Simulation summary

gaseous Mo(CH3CH2O)Cl3 / PW6B95-D3(BJ)//ωB97X-D3(BJ) (remark: the singlet is spin-contaminated, so the true gap may be twice this) / E(singlet) − E(triplet) 31.7 kJ/mol